Calculated properties

| Formula | Symmetry | Theory | Remark | Top optical phonon [cm-1] |
|---|---|---|---|---|
| NiPd3InBi | P3m1 | PET-OMat-S (machine-learned potential) | without LO-TO splitting | 171 |
| Ga4AlP3As2 | No. 44 | GFN1-xTB (tight binding) | without LO-TO splitting | 376 |
| YAlSi2 | No. 164 | PET-OMat-S (machine-learned potential) | without LO-TO splitting | 382 |
| NiMn2TiO6 | No. 146 | GGA-PBEsol | without LO-TO splitting | 629 |
| AlW4Mo5 | P4/mmm | MACE-MPA-0 (machine-learned potential) | without LO-TO splitting | 273 |
| Nb3VO8F4 | No. 25 | PET-MAD-S 1.6 (machine-learned potential) | without LO-TO splitting | 1021 |
| Sr2LaTaO6 | R-3 | GGA-PBEsol | without LO-TO splitting | 767 |
| Ni4Sn | No. 166 | PET-OMat-S (machine-learned potential) | without LO-TO splitting | 256 |
| Mg2HgZnS4 | No. 8 | MACE-MPA-0 (machine-learned potential) | without LO-TO splitting | 320 |
| InRuO3 | No. 62 | SevenNet-0 (machine-learned potential) | without LO-TO splitting | 479 |
| YAlN2 | No. 12 | PET-OMAD-S (machine-learned potential) | without LO-TO splitting | 698 |
| Hf3TiRh4As4 | No. 6 | PET-OMat-S (machine-learned potential) | without LO-TO splitting | 260 |